Task: estimate the r2SCAN+U shifted to the HSE06 gap result for AgNiRuF6 (P-31c, #163).
Answer: refractive index at long wavelengths 1.64, electronic permittivity 2.69, refractive index at 589 nm 1.67, birefringence at long wavelengths 0.041, birefringence at 589 nm 0.042 and onset of direct absorption at 1 per μm 2.76 eV

Q: What does DFT-r2SCAN give for tin-119 Mössbauer spectra of Sr2Zn3Sn (Fmmm, #69)?
A: The isomer shift against CaSnO3 or SnO2 (Sn) is 1.91 mm/s and the quadrupole splitting (Sn) is 0.03 mm/s.

Task: estimate the r2SCAN shifted to the HSE06 gap result for LiSbTeO6 (P-31c).
Answer: onset of direct absorption at 1 per μm 4.71 eV, calculated onset above band gap 0.38 eV, onset of direct absorption at 10 per μm 5.63 eV, direct absorption at 589 nm 0.00 per μm and efficiency of an ideal solar cell 0.5 μm thick by direct absorption 0.0 %

Task: estimate the DFT-r2SCAN result for Gd2CBr (P6_3/mmc, #194).
Answer: field gradient Vzz (Br) 9.26 ×10²¹ V/m², field gradient's asymmetry (Br) 0.00, quadrupole coupling size (Br) 69.1 MHz and highest NQR line (Br) 34.6 MHz

Q: What does DFT-r2SCAN give for ScZr3Pt2 (Pmc21)?
A: The formation energy is -0.9 eV/atom.

Task: estimate the DFT-r2SCAN result for SrPt (P63/mmc) (remark: metallic, and in good metals electrons carry most of the heat).
Answer: bulk over shear modulus 2.34, longitudinal sound speed 3.38 km/s, transverse sound speed 1.76 km/s, mean sound speed 1.97 km/s, Debye temperature 194 K and minimum lattice thermal conductivity 0.42 W/(m K)

Task: estimate the r2SCAN+rVV10 result for Cs4Ce3AgS8 (R-3m).
Answer: spin polarisation of current 100 %

Task: estimate the r2SCAN shifted to the HSE06 gap result for LiPbF3 (R3c, #161).
Answer: onset of direct absorption at 1 per μm 5.67 eV, calculated onset above band gap 0.00 eV, onset of direct absorption at 10 per μm 5.81 eV, direct absorption at 589 nm 0.00 per μm and efficiency of an ideal solar cell 0.5 μm thick by direct absorption 0.0 %

Q: What does DFT-r2SCAN give for MgZn7 (Fm-3m, #225)?
A: The mean Bader basin volume (Mg) is 5.7 Å³ and the mean Bader basin volume (Zn) is 16.4 Å³.

Task: estimate the DFT-r2SCAN result for Ba3Er2Cu2PtO10 (C2/m, #12).
Answer: elastic constant (C46) -2.1 GPa

Q: What does r2SCAN+rVV10 give for Cs4SnBr6 (R-3c)?
A: The distance to the next valence band is 0.00 eV.

Task: estimate the r2SCAN+U result for Mn3Cr3O8 (C2/m, #12).
Answer: gap slope with pressure 0.9 meV/GPa, calculated gap slope with log volume -0.16 eV, calculated least direct gap slope with log volume -0.20 eV, log moment slope with log volume 0.20 and hydrostatic bulk modulus 181 GPa

Q: What does r2SCAN+rVV10 give for C17H13BF2N2O (P-1, #2)?
A: The energy above hull is 190 meV/atom, the cohesive energy is 5.37 eV/atom and the density is 1.54 g/cm³.

Task: estimate the DFT-r2SCAN result for Sr2Zn3InAl4 (P-4m2, #115).
Answer: plasma frequency 5.10 eV, rms Fermi velocity 8.21 ×10⁵ m/s, resistivity times mean free path 16.2 ×10⁻¹⁶ Ω m², lowest plasma frequency 4.26 eV, highest plasma frequency 5.47 eV and resistivity times mean free path along best axis 14.4 ×10⁻¹⁶ Ω m²

Q: What does DFT-r2SCAN give for Sc5MnIr6 (Immm, #71)?
A: The sizes of spin moments (with spin-orbit coupling, Mn) is 4.06 μB, the sizes of spin moments (with spin-orbit coupling, Ir) is 0.14 μB and the net spin moment (with spin-orbit coupling) is 4.61 μB per formula unit.

Task: estimate the r2SCAN+rVV10 result for Rb2HfAs2S6 (P-3).
Answer: distance to the next valence band 0.12 eV